Calculated properties

AgGeTeO6 [C2/c, monoclinic]
functional: r²SCAN
rms displacement at 298 K (Te, a): 0.061 Å
rms displacement at 298 K (Te, b): 0.058 Å
rms displacement at 298 K (Te, c): 0.074 Å
rms displacement at 298 K (O, a): 0.080 Å
rms displacement at 298 K (O, b): 0.079 Å
rms displacement at 298 K (O, c): 0.088 Å

Sr5B4TeO14 [P4/mnc, tetragonal]
functional: r²SCAN
rms displacement at 298 K (Sr, c): 0.119 Å
rms displacement at 298 K (Sr, perpendicular to c): 0.120 Å
rms displacement at 298 K (B, c): 0.086 Å
rms displacement at 298 K (B, perpendicular to c): 0.081 Å
rms displacement at 298 K (Te, c): 0.091 Å
rms displacement at 298 K (Te, perpendicular to c): 0.067 Å

InGa3O6 [Cm]
functional: r²SCAN
rms displacement at 298 K (In, a): 0.073 Å
rms displacement at 298 K (In, b): 0.063 Å
rms displacement at 298 K (In, c): 0.068 Å
rms displacement at 298 K (Ga, a): 0.078 Å
rms displacement at 298 K (Ga, b): 0.067 Å
rms displacement at 298 K (Ga, c): 0.093 Å

Ba3PtS2 [Immm]
functional: r²SCAN+rVV10
rms displacement at 298 K (S, a): 0.108 Å
rms displacement at 298 K (S, b): 0.106 Å
rms displacement at 298 K (S, c): 0.108 Å

TiSr2O3F2 [P4/nmm, tetragonal]
functional: r²SCAN
rms displacement at 298 K (F, c): 0.107 Å
rms displacement at 298 K (F, perpendicular to c): 0.119 Å

FeTi4P6O24 [P-1, triclinic]
functional: r²SCAN+U
rms displacement at 298 K (P, a): 0.071 Å
rms displacement at 298 K (P, b): 0.071 Å
rms displacement at 298 K (P, c): 0.071 Å
rms displacement at 298 K (O, a): 0.100 Å
rms displacement at 298 K (O, b): 0.100 Å
rms displacement at 298 K (O, c): 0.100 Å

Ca(ClO2)2 [Ccce]
functional: r²SCAN+rVV10
rms displacement at 298 K (O, a): 0.102 Å
rms displacement at 298 K (O, b): 0.135 Å
rms displacement at 298 K (O, c): 0.104 Å

MgFeTi4O10 [Amm2]
functional: r²SCAN+U
rms displacement at 298 K (Mg, a): 0.070 Å
rms displacement at 298 K (Mg, b): 0.075 Å
rms displacement at 298 K (Mg, c): 0.075 Å
rms displacement at 298 K (Fe, a): 0.072 Å
rms displacement at 298 K (Fe, b): 0.084 Å
rms displacement at 298 K (Fe, c): 0.072 Å